DFT results

Crystal	Space group	System	Theory	ΔE for the lowest-energy site swap of two unlike atoms [eV]
AgAlSiSe4	I-4, tetragonal	elements: metals	r2SCAN+rVV10	0.31
barium lanthanum oxide Ba3LaO4	C2/m, monoclinic	elements: metals	r2SCAN meta-GGA	0.09
hafnium titanium nitride HfTi3N2	Amm2, orthorhombic	elements: metals	r2SCAN meta-GGA	0.01